Simulation summary

Calculations on In on Sn's site next to a vacancy of O in alpha-SnO [P4/nmm] (charge -1) with r2SCAN meta-GGA (remark: the vacancy's electrons may be shared out unevenly) yield an average Bader charge of 2 Sn atoms 3.9 Å from the defect center of 1.31 e, an average Bader charge of 2 O atoms 4.0 Å from the defect center of -1.32 e and an average Bader charge of 2 Sn atoms 4.6 Å from the defect center of 1.30 e.